Computed values

HSE06 run on barium nickel palladium antimonide Ba2NiPdSb2 [P-6m2, No. 187] finished: calculated band gap = 0.00 eV